Computed values

Task: estimate the r2SCAN+rVV10 result for a single Ta atom adsorbed on Au(111) at a biaxial strain of −3% (remark: this method missed its lab check on metal adatoms; the adatom is only metastable, as it can enter the surface; the adatom is metastable, as it's lower once it enters or rearranges the surface; functionals disagree on its spin).
Answer: atomic adsorption energy with respect to the isolated atom (negative means binding) -4.424 eV

Task: estimate the LAK result for La_Hf in a stack of (010)-oriented m-HfO2 between (001)-oriented TiN electrodes with an O excess of 7.5 nm⁻² (5.7 Å from the electrode's outer plane at interface 1, in the monoclinic HfO2, at a site bonded to 7 O, 9.4×10¹³ per cm²) (remark: one site in one model).
Answer: formal charge state of the defect at the electrode's EF -1 e, defect-to-electrode electron transfer (Bader charge analysis) -0.33 and net atomic charge of La from Bader analysis 2.15 e

Q: What does r2SCAN+rVV10 give for layered hexagonal AlN co-doped with 16.7 cat% Mg and 16.7 cat% Si, held flat (clamped to the wurtzite phase's (0001) plane at -2% biaxial strain, one quasi-random Al32Mg8Si8N48 cell)?
A: The ECN of Al is 3.3, the average length of bonds to Al is 1.786 Å, the ECN of Mg is 3.6, the average length of bonds to Mg is 1.924 Å, the ECN of Si is 3.3 and the average length of bonds to Si is 1.684 Å.

Q: What does r2SCAN+rVV10 give for one He atom in a-GeSe (at one cell's bottleneck, centred 1.94 Å from the nearest atom of the undisturbed glass, closest contact He to Ge 2.47 Å) (remark: not checked against measurements; a learned potential made the glass)?
A: The energy barrier for permeation from the gas phase to the highest saddle point on the most favourable path through the glass is 0.70 eV, the migration energy Em (deepest site to the peak of the lowest-barrier path across the glass) is 0.51 eV and the zero-point vibrational energy correction to the permeation barrier height is 0.05 eV.

Task: estimate the LAK on r2SCAN geometries result for an O atom (bonded to 1 Ga and 3 Zn; 3.28 Å from the defect) at interstitial H (charge +1; as a hydroxyl; nearest metals Ga at 2.3 Å, Zn at 2.4 Å, Ga at 2.4 Å, Ga at 2.6 Å and Zn at 2.7 Å) in Ga-Zn-O in the amorphous phase (Ga:Zn at. ratio 1:2) (remark: such values missed their lab check; a learned potential made the glass).
Answer: C_Q(¹⁷O) 3.14 MHz

Task: estimate the r2SCAN+rVV10 result for a substrate-free Hf0.5Zr0.5O2 film 6 cation layers thick, cut parallel to the (-111) plane of the monoclinic P21/c crystal (Hf and Zr in alternate planes, bare, doped with 1 Ce for Hf per 44 Å² cell, dopants in the middle layers) (remark: not checked against measurements).
Answer: mean change on doping in the bond vectors of cation layer 1, counted from the surface, mean of both faces 0.01 Å, mean change on doping in the bond vectors of cation layer 2, counted from the surface, mean of both faces 0.02 Å and mean change on doping in the bond vectors of cation layer 3, counted from the surface, mean of both faces 0.07 Å

Q: What does DFT (r2SCAN) give for an O atom (bonded to 2 In and 2 Ga; 3.53 Å from the defect) at two interstitial H from a split H2 (charge 0; as one H on metal and a hydroxyl; the metals nearest to either H are In at 1.8 Å, Ga at 2.3 Å, In at 2.7 Å, In at 2.7 Å and In at 2.8 Å) in In-Ga-O in the amorphous phase (In:Ga at. ratio 1:1) (remark: such values missed their lab check; a learned potential made the glass)?
A: The C_Q(¹⁷O) is 2.95 MHz and the electric-field-gradient (EFG) asymmetry η is 0.21.

Q: What does HSE06 ΔSCF on r2SCAN+rVV10 geometries give for a Cl atom (bonded to Ta; Cl-Ta 2.33 Å; one of 3 alike) of intact adsorbed TaCl5 on pristine p(2×2)-reconstructed Ge(100) with buckled dimers (coverage 0.78 per nm²) (remark: not checked against measurements; less sure, as electrons probably drifted into a level that the hole pulls down)?
A: The Cl 2p3/2 binding energy shift with respect to the mean Cl bonded to Ta in the free TaCl5 molecule (5 atoms) is -2.19 eV.